crystal; case; theory; remark; ε(+2/+1) − E_VBM, SnO [eV]; E_CBM(SnO) − ε(+2/+1) [eV]; (+2/+1) charge transition level above the VBM of amorphous Al₂O₃ [eV]; energy from the +2/+1 transition level up to the amorphous Al₂O₃ CBM [eV]
an O vacancy near the interface of amorphous Al2O3 on SnO(001); 7.6 Å into the SnO from interface 2, at a site bonded to 4 Sn; HSE06+D3(BJ); "one site in one model; one charge is only metastable; not converged with the cell's size; this method missed its lab check"; -0.25; 0.50; 2.93; 2.51